DFT results

At the DFT-r2SCAN level, CaIn (space group Pm-3m) shows a bulk modulus B of 38 GPa.
At the MACE-MPA-0 (machine-learned potential) level, PdMg2 (space group P6222) shows a bulk modulus B of 65 GPa.
At the PET-OMat-S (machine-learned potential) level, Ti3TaSi4 (space group Pmmm) shows a bulk modulus B of 141 GPa.
At the PET-MAD-S 1.6 (machine-learned potential) level, SiGe (space group P3m1) shows a bulk modulus B of 77 GPa.